Crystal & Symmetry & System & Theory & Remark & Result \\
\hline
orthorhombic AuLaSrSTe$_{2}$ & Cmcm, no. 63 & ε$_{biax}$ = -0.8% in the (001) plane & DFT-r2SCAN & - & maximum distance from Au to its first-shell neighbors 2.763 angstrom; perpendicular strain ε$_{⊥}$ along the (001) normal 0.519 % \\
MgTiPtCu & F-43m & - & DFT-HSE06 & - & elastic constant C$_{44}$ 82.97 GPa; Poisson's ratio from the Hill-averaged bulk and shear moduli 0.333; v$_{L}$ (polycrystal) 4.798 km/s; polycrystalline transverse sound velocity 2.401 km/s; Debye temperature from elastic constants 324.6 K \\
orthorhombic Pb$_{3}$ZnO$_{4}$ & Pmm2, no. 25 & - & DFT (LDA) & doubtful & hole conductivity effective mass (directional harmonic mean) 1.435 m₀ \\
rhombohedral ordered Al$_{0.5}$Ga$_{0.5}$N & R3m, no. 160 & ε$_{biax}$ = +0.8% in the (0001) plane & DFT (LDA) & - & cell volume per atom 10.8 Å³/atom \\
V2Ni2GeSi & P4mm & - & DFT-r2SCAN & - & ρ$_{ph}$(300 K) in the ab plane 51.27 uOhm cm; phonon-limited resistivity along the c axis at 300 K 20.52 uOhm cm; electron-phonon coupling constant λ 0.324; electron mean free path (EMFP) at 300 K 3.390 nm \\
rhombohedral AlCdSbSe & R3m, no. 160 & ε$_{biax}$ = -2% in the (0001) plane & MS2 & - & cell volume per atom 27.9 Å³/atom \\
rhombohedral B$_{2}$AsP & R3m, no. 160 & (4+4) SL & PET-OMat-S (machine-learned potential) & - & direction-averaged lattice contribution to the thermal conductivity at 300 K 253.7 W/m·K; κ$_{lat}$ ⊥ c at 300 K 337.7 W/m·K; lattice thermal conductivity κ$_{L}$ along c at 300 K 85.67 W/m·K; isotropic average of the lattice thermal conductivity tensor at 300 K in the absence of isotopic disorder 272.8 W/m·K \\
rhombohedral ordered Cd$_{0.5}$Hg$_{0.5}$S$_{0.5}$Se$_{0.5}$ & R3m, no. 160 & - & DFT-r2SCAN & - & wavenumber of the lowest-lying optical phonon at the Brillouin zone centre (negative if imaginary) 19.96 cm-1 \\
orthorhombic Ga$_{2}$InZn$_{3}$Pd$_{3}$Rh$_{3}$ & Cmm2, no. 35 & - & DFT-r2SCAN & - & wavenumber of the lowest-lying optical phonon at the Brillouin zone centre (negative if imaginary) 62.68 cm-1 \\
tetragonal Cu$_{2}$BaO$_{4}$ & I4$_{1}$/a, no. 88 & - & DFT-r2SCAN & doubtful & conduction-band effective mass 7.80 m₀ \\
tetragonal CGe$_{2}$Si$_{5}$ & I-42m, no. 121 & - & AM05 & without LO-TO splitting & highest-frequency Γ mode without LO–TO splitting 666 cm-1 \\
rhombohedral WIn$_{6}$O$_{12}$ & R-3, no. 148 & +3% biaxial strain parallel to (0001), zero out-of-plane strain & DFT-PBEsol & - & wavenumber of the lowest-lying optical phonon at the Brillouin zone centre (negative if imaginary) 56.69 cm-1; mean electronic dielectric constant ε$_{∞}$ 5.680; long-wavelength index of refraction (isotropic average) 2.383; linear birefringence (e-ray index minus o-ray index) -0.052 \\
trigonal SiGe$_{4}$C & P3m1, no. 156 & +2.25% [1-100] uniaxial strain, lateral dimensions fixed & PET-MAD-S 1.6 (machine-learned potential) & without LO-TO splitting & highest-frequency Γ mode without LO–TO splitting 633 cm-1 \\
tetragonal Ag$_{2}$EuSi$_{2}$ & I4/mmm, no. 139 & - & PET-OMat-S (machine-learned potential) & - & formation enthalpy -0.37 eV atom⁻¹ \\
MgCd2S2Te & P3m1 & +4.5% biaxial strain in the (0001) plane & DFT-HSE06 & - & calculated VBM–CBM gap 1.24 eV \\
hexagonal Cu$_{2}$Pt & P-62m, no. 189 & - & r²SCAN+rVV10 & - & average DOS within approximately ±0.2 eV of the Fermi level 0.399 states/eV per atom \\
zinc monoselenide (ZnSe) & - & under uniaxial strain of +1% in the [110] direction & Stillinger-Weber (force field) & - & E$_{strained}$ − E$_{unstrained}$ 0.538 meV per atom; uniaxial stress (+ tensile, − compressive) 0.747 GPa \\
tetragonal Au$_{4}$ScZr$_{3}$ & I4mm, no. 107 & - & DFT-HSE06 & - & average DOS within approximately ±0.4 eV of the Fermi level 0.509 states/eV per atom; polycrystalline shear modulus in the Voigt-Reuss-Hill approximation 57.82 GPa; E$_{Hill}$ 150.4 GPa; ω$_{max}$(Γ) of the simulation cell 235.6 cm-1; Poisson's ratio from the Hill-averaged bulk and shear moduli 0.301; v$_{L}$ (polycrystal) 4.187 km/s \\
orthorhombic copper(I) chromite (CuCrO$_{2}$) & Cmcm, no. 63 & at 6 GPa & DFT-PBEsol & - & a-axis lattice constant 2.911 angstrom; unit cell dimension b 4.788 angstrom; cell parameter along the c axis 11.52 angstrom; density 6.101 g/cm^3; mean nearest-neighbor separation 1.855 angstrom; minimum distance from O to its nearest neighbors 1.823 angstrom \\
monoclinic BiSbSTeSe & Cm, no. 8 & - & PET-OMat-S+D3(BJ) (machine-learned potential) & - & wavenumber of the lowest-lying optical phonon at the Brillouin zone centre (negative if imaginary) 42.13 cm-1 \\
tetragonal Pb$_{2}$Mg$_{2}$Sr & I4/mmm, no. 139 & - & PET-MAD-S 1.6 (machine-learned potential) & without LO-TO splitting & highest-frequency Γ mode without LO–TO splitting 279 cm-1 \\
MgCd2CuO4 & R3m & - & PET-OMat-S (machine-learned potential) & - & compression modulus 99 GPa \\
CdHgBi2As2 & Pm & - & DFT-PBEsol & - & average DOS within approximately ±0.2 eV of the Fermi level 0.386 states/eV per atom; polycrystalline shear modulus in the Voigt-Reuss-Hill approximation 17.12 GPa; E$_{Hill}$ 45.25 GPa; Poisson's ratio from the Hill-averaged bulk and shear moduli 0.322; v$_{L}$ (polycrystal) 2.629 km/s; polycrystalline transverse sound velocity 1.348 km/s \\
trigonal WScAcO$_{6}$ & P312, no. 149 & - & DFT-PBEsol & - & hole conductivity effective mass (directional harmonic mean) 0.958 m₀; polycrystalline shear modulus in the Voigt-Reuss-Hill approximation 50.42 GPa; E$_{Hill}$ 133.9 GPa; elastic constant C$_{11}$ 237.8 GPa; elastic constant C$_{12}$ 121.9 GPa \\
trigonal ordered PtS$_{0.5}$Se$_{1.25}$Te$_{0.25}$ & P3m1, no. 156 & +1.5% biaxial strain parallel to (0001), zero out-of-plane strain & r²SCAN+D3(BJ) & - & average DOS within approximately ±0.4 eV of the Fermi level 0.253 states/eV per atom; E$_{strained}$ − E$_{unstrained}$ 6.573 meV per atom; average in-plane stress (tensile positive) 3.300 GPa \\
tetragonal Ca$_{2}$SrBaSb$_{2}$O & I4mm, no. 107 & ε$_{biax}$ = -2.4% in the (001) plane & PBEsol0 & - & wavenumber of the lowest-lying optical phonon at the Brillouin zone centre (negative if imaginary) 66.39 cm-1 \\
Ba2CaAu & P4/mmm & - & DFT-PBEsol & - & formation enthalpy -0.34 eV atom⁻¹ \\
tetragonal TaAsO$_{5}$ & P4/nmm, no. 129 & - & SevenNet-0 (machine-learned potential) & - & formation enthalpy -2.04 eV atom⁻¹ \\
orthorhombic MgGePAs & I2$_{1}$2$_{1}$2$_{1}$, no. 24 & - & PET-MAD-S 1.6 (machine-learned potential) & - & formation enthalpy -0.37 eV atom⁻¹ \\
orthorhombic Al$_{2}$GaInLa & Cmcm, no. 63 & - & MACE-MPA-0 (machine-learned potential) & - & formation enthalpy -0.38 eV atom⁻¹ \\
rhombohedral Co$_{3}$CdO$_{4}$ & R-3m, no. 166 & - & WC & not the ground state & magnetic moment per atom 1.11 Bohr magnetons per atom \\
orthorhombic AgAu$_{3}$ & Pmm2, no. 25 & at 4.5 GPa & DFT-HSE06 & - & cell volume per atom 17.1 Å³/atom \\